We ran transition-state theory on ωB97M-V//r2SCAN+rVV10 on the reaction Si-H* + HfCl4 → Si-Cl* + HfHCl3 on (101)-oriented α-cristobalite SiO2 with surface Si–H species at an areal density of 4.9 nm⁻² (1.63 nm² cell, gas at 10 Pa) (remark: r2SCAN+rVV10 missed its lab check on sticking probabilities) and found that its log10(net TOF / s⁻¹) at 150 °C, without competing reactions is -8.4, its log10(net TOF / s⁻¹) at 250 °C, without competing reactions is -6.9, its log10(net TOF / s⁻¹) at 350 °C, without competing reactions is -5.9 and its log10(net TOF / s⁻¹) at 450 °C, without competing reactions is -5.1. When a surface Ti atom (bonded to 7 Si, and to O of the adsorbate; level with the adsorbate-free surface's top heavy atom; one of 2 alike) beside reacted H2O2 (split into OH (on Ti) and OH (on Si and Ti)) on clean (001)-oriented C54 TiSi2 surface (coverage 0.64 per nm²) is calculated with PBEsol ΔSCF on r2SCAN+rVV10 geometries (remark: its lab check passed, but had no case like this; the thin slab distorts; the surface is metastable, as it has a lower form; other products may be lower), the titanium 2p3/2 core-electron binding energy shift (ΔCEBE) from the same level in the substrate is 0.67 eV. When a free-standing 0.74 nm thick (111) film of NiAl (Pm-3m) (9 atomic layers, both faces Al-terminated, with 7.1 F atoms/nm² adsorbed in an ordered layer on the top face, 300 K, current along [1-21]) is calculated with RPBE on rescaled r2SCAN geometries (remark: not checked against measurements), the ballistic conductance normalised to width is 8.98 G₀/nm, the ballistic conductance per unit area is 0.919 ×10¹⁵ S/m², the ratio of ballistic conductance per cross-sectional area to that of the bulk is 0.906, the fraction of bulk conductivity at the same constant scattering time is 0.808 and the fraction of the adsorbate-free film's ballistic conductance along the same lattice direction is 0.913. We ran r2SCAN+rVV10//rev-vdW-DF2 on CH3CHC(O)CHCCC* → CH2CHC(O)CHCCC* + H* on Ir(211) (remark: the same calculation in rev-vdW-DF2 missed its lab check) and found that its activation energy from the adsorbed reactant is 0.43 eV. When gaseous 4-MeOC6H4NH2 (name: 4-methoxyaniline) is calculated with B2GP-PLYP-D3(BJ)//ωB97X-D3(BJ) (remark: not checked against measurements; the ion is at best metastable), the adiabatic EA (anion relaxes to weakly associated fragments) is -0.50 eV. We ran r2SCAN+rVV10 on the antipolar Pbca phase of ZrO2 with 6.25% of anion sites occupied by N and 3.12% of O sites left vacant for charge compensation (stress-free, Zr32O58N4 cell) (remark: not checked against measurements; the polar phase is strongly distorted; a more distorted form of the stress-free polar phase is lower) and found that its relative energy (polar Pca2_1 phase = 0) is -21.2 meV per formula unit. We ran DFT-PBEsol on the ledge along [010] on the (100)-oriented surface of NTi (No. 225) (unreconstructed, one layer high, from the vicinal (201) surface with terraces 4.2 Å wide) (remark: rough, as it depends on the slab's thickness; such dipoles came out smaller than the few measured ones) and found that its step dipole moment per repeat unit (positive when it reduces the work function) is -0.018 D. We ran transition-state theory on ωB97M(2)//PBE0-D3(BJ) on the gas-phase reaction SiH3(NEt2) → SiH(NEt2) + H2 (remark: not checked against measurements) and found that its common logarithm of the unimolecular rate coefficient in the high-pressure limit (s⁻¹), 200 °C is -15.7, its common logarithm of the unimolecular rate coefficient in the high-pressure limit (s⁻¹), 300 °C is -10.6 and its common logarithm of the unimolecular rate coefficient in the high-pressure limit (s⁻¹), 400 °C is -7.0. We ran DFT (LDA) on ZrO2, polar orthorhombic phase (Pca21) (clamped to the polar phase's (001) plane at +1% biaxial strain, in its own lowest orientation) (remark: not checked against measurements) and found that its shortest pseudocubic lattice parameter is 4.983 angstrom, its intermediate pseudocubic lattice parameter is 5.066 angstrom and its longest pseudocubic axis is 5.266 angstrom. We ran ωB97M-V//ωB97X-D3(BJ) on the gas-phase electron-impact dissociative ionization e + BHCl → BH⁺ + Cl + 2e (remark: not checked against measurements) and found that its Eth (thermochemical, 0 K) is 14.14 eV. When a single gas-phase pair of neutral O and Sr atoms (lowest electronic state found, spin-unrestricted) is calculated with scalar-relativistic Hartree-Fock (remark: unlike r2SCAN's), the excess of α over β electrons at an interatomic distance of 0.5 Å is 0.00. We ran DD-r2SCAN on a complex of the N vacancy and the Si vacancy (V_{N}–V_{Si}) in beta-N4Si3 (on the N site with 3 Si neighbours at a mean 1.73 Å, net spin 1 μB at charge 0 and 0 μB at charge -1, in a metastable form at charge -1) (remark: such barriers missed their lab check, and real ones can be far lower) and found that its Marcus barrier for hole capture in charge state -1 is 0.49 eV. When a complex of Si replacing Hf and the Zr vacancy (Si_{Hf}–V_{Zr}) in HfO4Zr (No. 7) (polar orthorhombic phase, Hf and Zr in alternate (001) planes, charge -4, C1 symmetry, local vibrational mode: the 4th highest of 4, mostly of atoms other than the defect's Si) is calculated with DFT-r2SCAN (remark: may lie within the host's longitudinal optical band), the mode KE fraction on one nearby O is 0.30, the fraction of the mode's kinetic energy on one O atom 1.67 Å from the defect Si atom is 0.21, the fraction of the mode's kinetic energy on one O atom 1.68 Å from the defect Si atom is 0.14, the proportion of the vibrational mode's kinetic energy localised on the silicon of the defect is 0.09 and the fraction of the mode's kinetic energy on one O atom 1.63 Å from the defect Si atom is 0.02. We ran ωB97M-V//ωB97X-D3(BJ) on electron-attachment-induced OH loss from gas-phase MoOCl(OH) giving MoOCl⁻ (remark: not checked against measurements; a ground state's spin is unsure) and found that its Eth (thermochemical, 0 K) is 3.04 eV. When cyclo[C(CH2CH3)CH2CH2CH2CH2]* → cyclo[C(CH2CH3)CH2CH2CH2CH]* + H* on CsCl-type RuSi(110) with mixed Ru/Si termination is calculated with rev-vdW-DF2 (remark: this method missed its lab check), the activation energy from the adsorbed reactant is 0.30 eV. When an isolated pair of neutral Na and Cs atoms (lowest electronic state found, relative to the separate atoms) is calculated with scalar-relativistic ωB97M-V (remark: not checked against measurements), the V(r = 2 Å) is 4.150 eV, the V(r = 2.2 Å) is 2.190 eV, the V(r = 2.4 Å) is 1.101 eV, the V(r = 2.6 Å) is 0.439 eV, the V(r = 2.8 Å) is -0.001 eV and the V(r = 3 Å) is -0.302 eV. When O replacing N (O_{N}) in wurtzite GaN (charge +1) is calculated with DFT-r2SCAN, the smallest eigenvalue of the on-site force-constant matrix of O is 11.1 eV/Å², the on-site IFC of O (intermediate axis) is 11.1 eV/Å² and the on-site force constant of O along the stiffest direction is 11.2 eV/Å². When NiAs-type BiNi (r2SCAN structure) is calculated with LAK, the ballistic-limit conductance per cross-sectional area, current crossing the (0001) plane is 0.804 ×10¹⁵ S/m², the ballistic-limit conductance per cross-sectional area, current crossing the (10-10) plane is 0.834 ×10¹⁵ S/m², the ballistic-limit conductance per cross-sectional area, current crossing the (11-20) plane is 0.855 ×10¹⁵ S/m² and the ballistic-limit conductance per cross-sectional area, current crossing the (10-11) plane is 0.811 ×10¹⁵ S/m². When the band of the twist of GeH2 bonded to two Si (mixed with the wag of GeH2 bonded to two Si; one mode per cell) at the reacting site before the step H* + H* → H2(g) (with both atoms from the first of two neighbouring top atoms that aren't dimerised (SiH-H and GeH-H); each site atom also has an outer H) on H-covered Si(001)-2×1 (2.4 nm² cell) is calculated with r2SCAN+rVV10, the band composition (share of the assigned motion) is 76 %. We ran RPBE//rev-vdW-DF2 on the reaction C2H2* → CHC* + H* on Si-terminated IrSi(011) (axes b < a < c) (remark: not checked against measurements) and found that its reaction energy with each species adsorbed separately is 0.63 eV. We ran scalar-relativistic LDA on a single gas-phase pair of neutral Xe and Re atoms (lowest electronic state found, head-on collision, by centre-of-mass energy) (remark: not checked against measurements; lacks spin-orbit coupling, which matters here) and found that its r_min at 1 eV is 2.409 angstrom, its r_min at 3 eV is 2.138 angstrom, its r_min at 10 eV is 1.841 angstrom, its r_min at 30 eV is 1.574 angstrom and its r_min at 100 eV is 1.279 angstrom. When CH3CN* → CH2CN* + H* on Ni(111) is calculated with harmonic transition-state theory on optB88-vdW//rev-vdW-DF2 (remark: the same calculation in rev-vdW-DF2 missed its lab check on barriers), the log10(kf/s⁻¹) at 200 °C is 3.5, the log10(kf/s⁻¹) at 300 °C is 5.1, the log10(kf/s⁻¹) at 400 °C is 6.3, the log10 kb (s⁻¹ per site, unit coverages) at 300 °C is 7.6 and the log10 of the fraction of gas-phase collisions with the surface that lead to reaction at 300 °C is -0.1. When a short-circuited metal-insulator-metal stack (metal: Ir(111), insulator: wurtzite Zn0.67Mg0.33O(0001)) (8 cation planes thick, ordered alloy with zigzag chains of the rarer cation, fcc Ir strained to fit the film, abrupt single-domain model) is calculated with r2SCAN+rVV10 (remark: not checked against measurements), the lower principal epitaxial strain of the electrode on the film (tensile positive) is 3.1 % and the upper principal value of the electrode's lattice-mismatch strain when fitted to the film (positive if stretched) is 3.1 %. We ran r2SCAN+rVV10 on Ce-doped polar orthorhombic ZrO2 (Pca2₁) with Ce on 12.5% of cation sites (stress-free, one quasi-random Zr28Ce4O64 cell, uniform polarization reversal with oxygen crossing the cation planes, through Pbcm) and found that its volume per cation site (TS) is 34.00 Å^3 and its calculated VBM–CBM gap (at the transition state) is 2.3 eV.